Crystal & Symmetry & Functional & Result \\
\hline
RbBiSiS4 & P21/c & r2SCAN+rVV10 & net magnetization 0.00 μB per atom \\
(1 0 0) Hf1 N4 Ti5 surface & C2/m & r2SCAN & surface energy 1.71 J/m² \\